Simulation summary

compound  space group  case  theory  remark  result
Sn4SSeTe2  C2/m  -  SevenNet-0 (machine-learned potential)  -  formation energy -0.37 eV/atom
ordered Sc0.25Al0.75N  No. 160  under biaxial strain of -2.25% in the (11-20) plane  mBJ  doubtful  hole mass (harmonic mean over directions) 1.159 m_e